Q: What does DFT-HSE06 give for InAu4Sc5 (101) (P4/mmm) (13.2 Å film)?
A: The density of states within about 0.2 eV of the Fermi level is 0.372 states/eV per atom.

Q: What does HISS give for AlHfC2 (110) (P4/mmm) (6.8 Å film)?
A: The density of states within about 0.2 eV of the Fermi level is 0.448 states/eV per atom.

Task: estimate the vdW-DF-cx result for NiPd3 (100) (I4/mmm) (7.6 Å film).
Answer: density of states within about 0.2 eV of the Fermi level 1.710 states/eV per atom, spin polarisation near the Fermi level -50.01 % and largest spin moment on one atom 0.934 μB

Q: What does DFT-HSE06 give for the (110) surface of Sc5Pd4Zn (P4/mmm) (4.6 Å film)?
A: The density of states within about 0.2 eV of the Fermi level is 0.572 states/eV per atom.

Q: What does DFT-HSE06 give for Sn2CuPdLa (010) (P2_1/m) (13.4 Å film)?
A: The density of states within about 0.2 eV of the Fermi level is 0.441 states/eV per atom.

Q: What does HISS give for ZrSc3 (11-20) (P-6m2) (8.1 Å film)?
A: The density of states within about 0.2 eV of the Fermi level is 0.973 states/eV per atom.

Task: estimate the r²SCAN+D3(BJ)-ATM result for Cu4Pt5 (110) (I4/mmm) (11.4 Å film).
Answer: density of states within about 0.2 eV of the Fermi level 0.886 states/eV per atom

Q: What does DFT-r2SCAN give for PtVHf2 (110) (P4/mmm) (4.6 Å film)?
A: The density of states within about 0.2 eV of the Fermi level is 1.115 states/eV per atom.

Task: estimate the HSE12s result for YTe2 (P4/nmm).
Answer: density of states within about 0.2 eV of the Fermi level 0.144 states/eV per atom

Task: estimate the DFT-HSE06 result for CoTi (001) (Cmcm) (4.0 Å film).
Answer: density of states within about 0.2 eV of the Fermi level 0.494 states/eV per atom

Q: What does DFT (LDA) give for a (001) film of MoV (about 12 Å thick ({100} on the underlying cubic axes))?
A: The density of states within about 0.2 eV of the Fermi level is 1.349 states/eV per atom.

Q: What does mBEEF give for Al5Cu (110) (Pmmm) (11.2 Å film) (remark: doubtful)?
A: The density of states within about 0.2 eV of the Fermi level is 0.387 states/eV per atom.